r2SCAN meta-GGA predicts that RbP3O8 (P-3, no. 147) has a P–O nearest-neighbor distance of 1.48 Å and a Rb–O nearest-neighbor distance of 2.94 Å. r2SCAN meta-GGA gives IrFeP (F-43m, no. 216) a Fe–P nearest-neighbor distance of 2.35 Å and an Ir–P nearest-neighbor distance of 2.35 Å.